Computed values

Calculations on a film of germanium monosulfide (100) [Pnma] on tin dioxide (110) [P42/mnm] with r²SCAN+rVV10 yield a work of separation W_sep of 0.66 J m⁻², a shortest nearest-neighbor distance across the interface of 2.01 Å and an interface dipole barrier of -1.19 eV.
With r²SCAN+rVV10, we obtain for a film of ZrMo2(111) [Fd-3m] on hafnium disulfide (0001) [P-3m1] (remark: this method failed a lab check: work of separation) a work of separation W_sep of 1.97 J m⁻².
Calculations on the HfSiS/indium monoselenide monolayer contact with r²SCAN+rVV10 yield an ideal work of separation (unrelaxed) of 0.288 J m⁻², an interlayer spacing at the contact of 3.124 Å, a work function Φ of the contact of 4.750 eV and a shift of the vacuum level caused by the 2D overlayer of -0.028 eV.
With r2SCAN, we obtain for Ge_Si at the C54-TiSi2(311)/Si(111) interface (1.3 × 10¹⁴ atoms per square centimeter) (remark: the contact is strongly strained; an idealized interface; this method failed its lab check) an energy on the substitutional site in the interior of Si relative to the main interface site of 0.07 eV, an E(Si site, 6th atomic layer of Si) − E(main interface site) of 0.06 eV, an energy at the substitutional site in the third Si atomic layer relative to the main interface site of 0.05 eV, an energy for Si-site substitution in the second atomic layer of Si with respect to the main interfacial site of 0.00 eV, a substitutional impurity energy in the first atomic plane of silicon, referenced to the principal interfacial site of 0.04 eV and a ΔE(X_Si, bulk C54-TiSi2), referenced to the main interface site of 0.25 eV.
Calculations on P42/mnm MnF2(100) on Pnma LaScO3(001) with r²SCAN+rVV10 yield a work of separation W_sep of 1.97 J m⁻², a shortest nearest-neighbor distance across the interface of 1.94 Å and an interface dipole barrier of 0.99 eV.
Calculations on a film of tantalum digermanide on gallium arsenide (001) with r2SCAN yield an interface energy of 1.20 J m⁻².
Calculations on La(001) on Ti2N(101) (anti-rutile structure) with r²SCAN+rVV10 yield a work of separation W_sep of 2.53 J m⁻², a work of adhesion (capped at twice the metal surface energy) of 1.68 J m⁻², a Young's contact angle of 0 degrees and a metal–substrate distance of 1.93 Å.
With r²SCAN with HSE06 band edges, we obtain for a film of platinum silicide on silicon(110), with Ca segregated at the interface (remark: this method failed its lab check) an electron injection barrier of 0.49 eV and a hole injection barrier of 0.63 eV.
Calculations on P63/mmc Cr2AlC(0001) on P21/c LaTaO4(001) with r²SCAN+rVV10 with HSE06 band edges (remark: this method failed a lab check: a barrier's change between two metals on one substrate) yield an electron injection barrier of 1.26 eV and a hole injection barrier of 3.74 eV.
Calculations on a-Al2O3 with a crystalline MoTa overlayer, with 4.5 O/nm² at the interface with r²SCAN with HSE06 band edges (remark: a learned potential made the glass; doubtful) yield a hole injection barrier of 3.954 eV.
With r²SCAN+rVV10, we obtain for a film of ErMg(110) [Pm-3m] on zirconium diselenide (0001) [P-3m1] (remark: this method failed a lab check: work of separation) a work of separation W_sep of 1.71 J m⁻².
With r²SCAN+rVV10 with HSE06 band edges, we obtain for the palladium(111)/magnesium silicon nitride (010) interface an electron injection barrier of 3.37 eV.